Task: estimate the harmonic transition-state theory on r2SCAN+rVV10//rev-vdW-DF2 result for the reaction Ru(EtCp)* → Ru* + (EtCp)* on Ru(10-15) (remark: the same calculation in rev-vdW-DF2 missed its lab check on barriers; an adsorbate's ring lies on the surface, and has nearly left its metal).
Answer: log10 of the forward rate constant in s⁻¹ (200 °C) 1.5, log10 of the forward rate constant in s⁻¹ (300 °C) 3.5 and log10 of the forward rate constant in s⁻¹ (400 °C) 4.9

Q: What does harmonic transition-state theory on rev-vdW-DF2 give for the reaction Ir(C2H4)2(Cp)* → Ir(C2H4)2* + (Cp)* on Ir(111) precovered with 5.0 O per nm² (lateral cell area: 1.61 nm²) (remark: this method missed its lab check on clean surfaces' barriers; the saddle is mainly another motion than the bond's breaking; may be too fast, as any rise to the separated fragments isn't counted)?
A: The log10 of the forward rate constant in s⁻¹ (200 °C) is 1.5, the log10 of the forward rate constant in s⁻¹ (300 °C) is 3.3 and the log10 of the forward rate constant in s⁻¹ (400 °C) is 4.5.

Task: estimate the harmonic transition-state theory on r2SCAN+rVV10//rev-vdW-DF2 result for the Ni(CH<sub>3</sub>)Cl* + H* -> NiCl* + CH<sub>4</sub>* step on the Al-terminated Ni<sub>2</sub>Al<sub>3</sub>(10-11) slab (remark: the same calculation in rev-vdW-DF2 missed its lab check on barriers; the saddle is only one stage's, and another may be higher; DFT didn't follow the whole path).
Answer: log10 of the forward rate constant in s⁻¹ (200 °C, per site at unit coverages) -0.2, log10 of the forward rate constant in s⁻¹ (300 °C, per site at unit coverages) 2.1, log10 of the forward rate constant in s⁻¹ (400 °C, per site at unit coverages) 3.8 and log10 of the backward rate constant in s⁻¹ (300 °C, per site at unit coverages) 2.6

Q: What does harmonic transition-state theory on r2SCAN+rVV10//rev-vdW-DF2 give for SiI<sub>3</sub>OCH(CH<sub>3</sub>)<sub>2</sub>* → SiI<sub>2</sub>OCH(CH<sub>3</sub>)<sub>2</sub>* + I* on the Si/Ti-terminated C54-TiSi<sub>2</sub>(131) surface (lattice parameters a < b < c) (remark: the same calculation in rev-vdW-DF2 missed its lab check on barriers; an adsorbate has partly split; it probably has a faster way to split)?
A: The log10 of the forward rate constant in s⁻¹ (200 °C) is 12.2, the log10 of the forward rate constant in s⁻¹ (300 °C) is 12.2 and the log10 of the forward rate constant in s⁻¹ (400 °C) is 12.2.

Q: What does harmonic transition-state theory on optB88-vdW//rev-vdW-DF2 give for the reaction CH3C(O)CHC(CH2)O* + O* → CH2C(O)CHC(CH2)O* + OH* on Rh(100) (remark: the same calculation in rev-vdW-DF2 missed its lab check on barriers; a lower path, on which other bonds change too, may exist)?
A: The log10 of the forward rate constant in s⁻¹ (200 °C, per site at unit coverages) is 4.7, the log10 of the forward rate constant in s⁻¹ (300 °C, per site at unit coverages) is 6.1, the log10 of the forward rate constant in s⁻¹ (400 °C, per site at unit coverages) is 7.1 and the log10 of the backward rate constant in s⁻¹ (300 °C, per site at unit coverages) is 2.6.

Task: estimate the harmonic transition-state theory on RPBE//rev-vdW-DF2 result for the surface reaction CH<sub>2</sub>CH* → C<sub>2</sub>H<sub>2</sub>* + H* over θ-CuAl<sub>2</sub>(101) (Al/Cu termination).
Answer: log10 of the forward rate constant in s⁻¹ (200 °C) 1.0, log10 of the forward rate constant in s⁻¹ (300 °C) 3.0, log10 of the forward rate constant in s⁻¹ (400 °C) 4.5 and log10 of the backward rate constant in s⁻¹ (300 °C, per site at unit coverages) 4.7

Q: What does harmonic transition-state theory on rev-vdW-DF2 give for the splitting of surface-bound SiH<sub>2</sub>Cl<sub>2</sub> into adsorbed SiH<sub>2</sub>Cl and one chlorine adatom on the silicon-terminated (10-12) face of TaSi<sub>2</sub> precovered with 17.7 tantalum atoms per square nanometer (lateral cell area: 1.53 nm²) (remark: this method missed its lab check on clean surfaces' barriers; the surface itself rearranges; an adsorbed state may be short-lived; it may split as it lands; the layer has a lower arrangement that the search missed; further bonds break past the saddle)?
A: The log10 of the forward rate constant in s⁻¹ (200 °C) is 12.6, the log10 of the forward rate constant in s⁻¹ (300 °C) is 12.6 and the log10 of the forward rate constant in s⁻¹ (400 °C) is 12.6.

Task: estimate the harmonic transition-state theory on optB88-vdW//rev-vdW-DF2 result for the decomposition of chemisorbed or physisorbed RuHCl(CO)<sub>3</sub> to surface-bound RuCl(CO)<sub>3</sub> and H on Al/Ru-terminated RuAl(110) (remark: the same calculation in rev-vdW-DF2 missed its lab check on barriers).
Answer: log10 of the forward rate constant in s⁻¹ (200 °C) 13.0, log10 of the forward rate constant in s⁻¹ (300 °C) 13.1, log10 of the forward rate constant in s⁻¹ (400 °C) 13.1 and log10 of the backward rate constant in s⁻¹ (300 °C, per site at unit coverages) 8.0

Q: What does harmonic transition-state theory on r2SCAN+rVV10//rev-vdW-DF2 give for the reaction Ni(CH2CHCH2)(Cp)* → Ni(Cp)* + CH2CHCH2* on Ni-terminated δ-Ni2Si(100) (axes b < a < c) precovered with 13.4 Si per nm² (lateral cell area: 1.05 nm²) (remark: the same calculation in rev-vdW-DF2 missed its lab check on clean surfaces' barriers; the surface itself rearranges; may be too fast, as any rise to the separated fragments isn't counted)?
A: The log10 of the forward rate constant in s⁻¹ (200 °C) is 13.0, the log10 of the forward rate constant in s⁻¹ (300 °C) is 13.1, the log10 of the forward rate constant in s⁻¹ (400 °C) is 13.1 and the log10 of the reaction probability per collision from the gas (300 °C) is 0.0.

Q: What does harmonic transition-state theory on RPBE//rev-vdW-DF2 give for the reaction Mo(CH2CHCH2)4* → Mo(CH2CHCH2)3* + CH2CHCH2* on Mo(110) precovered with 11.4 H per nm² (1.75 nm² cell) (remark: may be too fast, as any rise to the separated fragments isn't counted; the reactant is unbound in this method, so this means little)?
A: The log10 of the forward rate constant in s⁻¹ (200 °C) is 3.6, the log10 of the forward rate constant in s⁻¹ (300 °C) is 5.3 and the log10 of the forward rate constant in s⁻¹ (400 °C) is 6.5.

Task: estimate the harmonic transition-state theory on r2SCAN+rVV10//rev-vdW-DF2 result for the reaction HfNI* + H* → HfN* + HI* on Hf/N-terminated HfN(100) (remark: the same calculation in rev-vdW-DF2 missed its lab check on barriers; freeing the products takes more than this barrier; the path's real top is probably higher; only an estimate, as no saddle converged; a reactant or product has no intact minimum).
Answer: log10 of the forward rate constant in s⁻¹ (200 °C, per site at unit coverages) -18.7, log10 of the forward rate constant in s⁻¹ (300 °C, per site at unit coverages) -13.3 and log10 of the forward rate constant in s⁻¹ (400 °C, per site at unit coverages) -9.5

Task: estimate the harmonic transition-state theory on RPBE//rev-vdW-DF2 result for the reaction Ni(iPr-amd)2* → Ni(iPr-amd)* + iPr-amd* on Ni/Si-terminated NiSi(111) (iPr-amd: N,N'-diisopropylacetamidinate) (remark: the surface itself rearranges; no saddle was found on the path).
Answer: log10 of the forward rate constant in s⁻¹ (200 °C) 5.9, log10 of the forward rate constant in s⁻¹ (300 °C) 7.3, log10 of the forward rate constant in s⁻¹ (400 °C) 8.2, log10 of the backward rate constant in s⁻¹ (300 °C, per site at unit coverages) -19.8 and log10 of the reaction probability per collision from the gas (300 °C) -14.0